Q: What does AK13 give for AuRb2As [Cmcm]?
A: The computed smallest direct gap is 2.036 eV.

Task: estimate the LC-ωPBE result for K2HgSnSe4 [I-42m] (at 2 GPa).
Answer: computed smallest direct gap 7.143 eV